orthorhombic In2AlSb3 in Imm2, (010) surface, slab thickness = 20.3 Å | hybrid DFT (HSE06) | E_vac − E_VBM 4.93 eV
orthorhombic AgCuF3 in Pnma, (100) surface, slab thickness = 8.3 Å | HISS (remark: doubtful) | E_vac − E_VBM 8.14 eV
h-BN in P6_3/mmc, isolated sheet, 3 monolayers | HSEsol | E_vac − E_VBM 6.68 eV
InAlCl6, S substituting for Cl in a sheet, 1 in 24 | hybrid DFT (HSE06) (remark: doubtful) | E_vac − E_VBM 8.33 eV
YInSe3 in R3m, sheet, 1 layer | HISS (remark: doubtful) | E_vac − E_VBM 5.61 eV
rhombohedral CsRbAuCl in R3m, (11-20) surface, slab thickness = 7.2 Å | hybrid DFT (HSE06) | E_vac − E_VBM 4.69 eV
InGaSeTe in P63mc, sheet, 1 layer | r2SCAN+D3(BJ) (remark: doubtful) | E_vac − E_VBM 6.10 eV
tetragonal BaCuAs in I4_1md, (110) surface, slab thickness = 7.8 Å | DFT (r2SCAN) | E_vac − E_VBM 3.32 eV
orthorhombic MgInBr3 in Pnma, (010) surface, slab thickness = 5.9 Å | SOGGA | E_vac − E_VBM 6.17 eV
monoclinic Tl2ReCl2Br4 in C2/m, (110) surface, slab thickness = 5.7 Å | PBEsol+SOC (remark: not the ground state) | E_vac − E_VBM 5.61 eV
trigonal BeCdZnTe3 in P3m1, (11-20) surface, slab thickness = 4.3 Å | mBEEF | E_vac − E_VBM 5.94 eV
orthorhombic InGaPAs in Pmm2, (010) surface, slab thickness = 14.2 Å | DFT (r2SCAN) | E_vac − E_VBM 5.08 eV